Compound & Symmetry & System & Functional & Remark & Result \\
\hline
hafnium(IV) silicate & I4$_1$/amd & vacancy–titanium complex (V$_\text{Hf}$–Ti$_\text{Hf}$) & HSE06 & the host may rearrange around Ti_Hf–v_Hf(+2); the host may rearrange around v_Hf(+2) & binding energy (positive if they attract) (Fermi level at the valence band's top) 0.60 eV \\
Ca2YTaO6 & P21/c & - & r2SCAN & - & cohesive energy with spin-orbit coupling 6.75 eV/atom \\
barium gallium tin hydride BaGaSnH & P3m1 & native gallium interstitial (Ga$_\text{i}$) & r2SCAN with HSE06 band edges & further charges may be stable & zero phonon line (electron capture at charge +2) 0.61 eV; relaxation energy (electron capture at charge +2) 0.19 eV; mean phonon energy (electron capture at charge +2) 59 meV; classical barrier to nonradiative capture (electron capture at charge +2) 0.24 eV; emission peak if radiative (electron capture at charge +2) 0.42 eV; emission width at 300 K (electron capture at charge +2) 0.28 eV \\
PbAs$_2$O$_6$ & P$\bar{3}$1m & silicon dopant on an arsenic site (Si$_\text{As}$) & r2SCAN with HSE06 band edges & further charges may be stable & zero phonon line (electron capture at charge 0) 3.66 eV; relaxation energy (electron capture at charge 0) 1.20 eV; mean phonon energy (electron capture at charge 0) 72 meV; lower bound on the Huang Rhys factor (electron capture at charge 0) 16.7; classical barrier to nonradiative capture (electron capture at charge 0) 1.27 eV; emission peak if radiative (electron capture at charge 0) 2.47 eV \\
calcium aluminum phosphide Ca$_3$Al$_2$P$_4$ & C2/c & calcium diffusion via vacancies, ion charge: 2, path: the easiest that leads in all three directions & r2SCAN on a learned potential's paths & - & migration barrier in all three directions 1.77 eV \\
niobium boride Nb$_3$B$_4$ & Immm & dilute Si impurity & r2SCAN & it replaces B & heat of solution at saturation 1.35 eV; change of volume 8.0 Å³ per solute atom \\
Sc$_2$GeS$_4$ (102) surface & Pnma & top layer Ge, then 2 S & r2SCAN & - & outer atoms move out from slab middle (Ge) -0.61 Å \\
gadolinium yttrium oxide Gd$_5$Y$_{11}$O$_{24}$ & P1 & (001) slab, top layer YO$_2$, then Y$_2$O$_2$, from the bulk band edges & r2SCAN & - & ionization energy 5.14 eV \\
Sr$_2$ZnAsP (100) surface & Cmc2$_1$ & top layer Sr$_2$ZnAsP, then Sr$_2$ZnAsP & r2SCAN+rVV10 & - & empty surface states below conduction bottom 0.10 eV; tensile surface stress averaged over directions 0.0 N/m \\
tin vanadium oxide SnVO$_4$ & Cmmm & (010) slab, top layer O, then SnVO$_2$ & r2SCAN+U & - & moment within spheres of topmost atoms (V) 0.77 μB \\
LaTe2 & P4/nmm & (100) surface, ending in LaTe2 over LaTe2 & r2SCAN+rVV10 & - & work function 4.73 eV \\
PdGeO4 & C2/m & F on O's site, site 4i at 0.11 0 0.38 & r2SCAN+rVV10 with HSE06 band edges & - & unpaired electrons (charge +1) 0.00; unpaired electrons (charge 0) 1 \\
Ba$_2$MgB$_6$O$_{12}$ & R$\bar{3}$ & vacancy on the boron sublattice (V$_\text{B}$), at the defect's most favorable μ limit & r2SCAN with HSE06 band edges & - & formation energy with Fermi level at valence band top (charge +1) 1.75 eV; formation energy with Fermi level at valence band top (charge 0) 4.09 eV; formation energy with Fermi level at valence band top (charge -1) 6.71 eV; formation energy with Fermi level at valence band top (charge -2) 10.11 eV; formation energy with Fermi level at valence band top (charge -3) 15.05 eV \\
lithium rhodium fluoride LiRhF$_6$ & R$\bar{3}$ & (01$\bar{1}$2) slab, top layer F, then 2 F & r2SCAN & - & filled surface states above valence top 0.17 eV; tensile surface stress averaged over directions 0.2 N/m \\
La3AlO & Pm-3m & (111) surface, ending in half a plane of O over La3Al & r2SCAN+rVV10 & - & work function 3.26 eV \\
CrNbTe4 & P2/m & - & r2SCAN+rVV10 & - & exfoliation energy 21.1 meV/Å²; exfoliation energy 85 meV/atom; exfoliation energy from a better stacking 21.3 meV/Å²; layer states at Fermi level 0.19 per eV per atom; layer band overlap 0.15 eV \\